DFT results

| compound | space group | functional | result |
|---|---|---|---|
| AmNpO3 | Pnma | r2SCAN+U | magnetization 1.48 T |
| C16H17N3O2 | P-1 | HSE06 | theoretical smallest direct band-gap energy Eg,dir 4.91 eV; theoretical band gap with SOC 4.89 eV |